Simulation summary

compound & space group & system & functional & result \\
\hline
TaW$_{3}$Te$_{8}$ & P$\bar{6}$m2 & - & LDA & calculated E$_{gap}$ 0.00 eV \\
δ-WN & - & +6.75% shear, axes [0001] and [1$\bar{1}$00] & HSE03 & calculated E$_{gap}$ 0.00 eV \\
Nb$_{4}$Mn$_{3}$Fe & Pmmm & - & PBEsol+DMFT & long-time d-shell moment in the paramagnet (maximum over sites) 0.782 μ_B; largest unscreened (instantaneous) d-shell local moment 1.851 μ_B; quasiparticle mass enhancement 1/Z 1.627 \\
CeTeF & P6$_{3}$/mmc & - & TM & net magnetic moment μ 0.33 Bohr magnetons per atom \\
FeCo$_{5}$Zn$_{2}$ & I4/mmm & - & r²SCAN & volume 11.5 Å^3/atom \\
Sn3As4 & P-43m & at 2 GPa & PBEsol+D3 & calculated E$_{gap}$ 0.31 eV \\
Au2CuSnTe4 & I-42m & - & HSE & calculated E$_{gap}$ 0.00 eV \\
CSe2 & Pnma & at 4 GPa & HSE06+D3 & longest C–X distance (X = first-shell neighbor) 1.684 Å; (V − V$_{0}$)/V$_{0}$ -31.07 % \\
NiSbSe$_{4}$ & C2/m & at 0.5 GPa & r2SCAN+rVV10 & volume 22.1 Å^3/atom \\
MgGaAlSe$_{2}$TeS & P1 & P1 chemical order, 67% hetero-pairs & B1WC & calculated E$_{gap}$ 2.74 eV \\
In3Ga4SbAs6 & R3m & -1% biaxial strain in the (0001) plane & PET-OMAD-S (machine-learned potential) & volume 25.5 Å^3/atom \\
LuAuSi & P$\bar{6}$m2 & +2.25% uniaxial strain parallel to [0001] & MS0 & density of states within about 0.2 eV of the Fermi energy 0.233 states/eV per atom; ΔE vs. the undeformed cell 1.288 meV/atom; axial stress under uniaxial loading (tensile positive) 1.460 GPa \\
Mg$_{4}$ZnSeTe$_{4}$ & I$\bar{4}$m2 & - & vdW-DF2 & electron effective mass 0.15 m₀ \\
CoN$_{2}$ & P2$_{1}$/c & with the lattice vectors of IrN$_{2}$ & rVV10 & net magnetic moment μ 0.23 Bohr magnetons per atom \\
Hf$_{3}$S$_{3}$Se$_{2}$Te & P3m1 & - & rev-vdW-DF2 & volume 24.1 Å^3/atom \\
Ti$_{2}$FeN & P6$_{3}$/mmc & with the lattice vectors of Hf$_{2}$FeN & PBEsol+SOC & net magnetic moment μ 0.31 Bohr magnetons per atom \\